## hexagonal HfZrSbAs [P63mc], neutral V_Sb center, 32-site supercell
optB86b-vdW results
density of states within about 0.4 eV of the Fermi level: 0.416 states/eV per atom

## Ag3TeSe3Br [R3m], As substituting for Se, 1 in 12
LAK results
net spin moment of the cell: 1 μB
largest spin moment on one atom: 0.304 μB

## NiAs-type IrSn [P63/mmc]
hybrid DFT (HSE06) results
density of states within about 0.4 eV of the Fermi level: 0.313 states/eV per atom

## trigonal Ti-Ru-Ga compound Ti2Ru3Ga [P-3m1], (10-10) face, slab thickness = 7.4 Å
DFT-PBEsol results
work function: 4.2 eV

## rhombohedral Sc3Hf5N8 (scandium hafnium nitride) [R-3m]
OFR2 results
density of states within about 0.4 eV of the Fermi level: 0.256 states/eV per atom

## tetragonal Mg-La-Y compound MgLa2Y [P4mm], (110) face, slab thickness = 7.8 Å
HISS results
work function: 3.0 eV

## tetragonal Sc-Ni-In compound Sc2NiIn8 [P4/mmm], neutral B_i center, 33-site supercell
r2SCAN+rVV10 results
density of states within about 0.4 eV of the Fermi level: 0.371 states/eV per atom

## orthorhombic CaTiO3 [Pnma], Sc_Ca center, 1 in every 8 substituted
PET-OMat-S (machine-learned potential) results
substitution energy: -0.4 eV

## NaSrAs [F-43m], (110) surface, 10.1 Å film
HISS+SOC results
computed smallest direct gap: 1.806 eV

## triclinic K2MgH4Cr2O10 [P-1], Cl_O center (site 2 of 5), 1 in every 20 substituted
hybrid DFT (HSE06) results
computed widest gap near the Fermi level: 2.733 eV
computed gap between filled and empty levels: 2.733 eV
net spin moment of the cell: 1 μB
largest spin moment on one atom: 0.774 μB

## tetragonal CaMgGe (calcium magnesium germanide) [P4/nmm], (100) face, slab thickness = 13.1 Å
DFT (r2SCAN) results
ionization energy: 3.3 eV

## monoclinic SnHfNb2S8 (tin hafnium niobium sulfide) [P2/m], neutral V_Nb center (site 1 of 2), 24-site supercell
HSE03 results
remark: doubtful: the cell, or its vacuum, may be too small for this result
density of states within about 0.4 eV of the Fermi level: 0.363 states/eV per atom